DFT results

Calculations on Ba1 Bi2 O4 in C2/m with HSE06 yield a magnetic moment per atom of 0.0 μB per atom.

With r²SCAN, we obtain for CaNi4Ga8 in I4/mmm a magnetic moment per atom of 0.0 μB per atom.